First-principles data

Q: What does r2SCAN give for interstitial Zr in amorphous Hf41Si11N48 (initially placed in the largest voids and relaxed, averaged over sites) (remark: a learned potential made the glass)?
A: The Bader charge of Zr at its equilibrium site is 1.81 e, the volume assigned to zirconium at rest by Bader partitioning of the charge density is 12.8 Å³, the magnetic moment of Zr at rest (not at a saddle point) is 0 Bohr magnetons and the nearest-neighbor distance of Zr in the relaxed structure is 2.15 Å.

Task: estimate the r2SCAN result for C-site S adjacent to Si-site Ti in 4H-SiC (#186) (most favourable atomic arrangement for each defect charge) (remark: not checked against measurements).
Answer: defect relaxation volume for q = 0 15.5 Å³, formation energy sensitivity to equibiaxial tensile strain in the (001) plane for the defect with charge 0, ∂E_form/∂ε -492 meV/% and strain coefficient of the formation energy for uniaxial stress along [100], tension positive, charge state q = 0 -197 meV/%

Q: What does r2SCAN+rVV10 give for the reaction B-O + CH3OH → B-OCH3 + H-O of one molecule with one B-O bond in Si28B6P4O75 glass (a borophosphosilicate with Si, B and P in the atomic proportions 14:3:2) (transition-state structure at a typical bond of length 1.36 Å, where the B under attack has 3 O neighbors and the departing O has 1 B and 1 Si, at 139° to the bond) (remark: the glass is a bond-switching model)?
A: The Bader charge on the attacked B atom is 2.44 e, the Bader charge q(O) of the leaving atom is -1.53 e, the Bader charge of the molecule-derived O is -1.33 e and the Bader charge on the transferred H atom is 0.65 e.

Task: estimate the r2SCAN result for F at the (11-23)[1-100] symmetric tilt grain boundary in hcp Ru (substituting for Ru, 1.21 solute atoms per nm²).
Answer: nearest-neighbor F-Ru distance (shortest) 2.17 Å, Q_Bader of solute F -0.71 e and segregation-induced normal expansion of the grain boundary, relative to the undecorated boundary -0.01 Å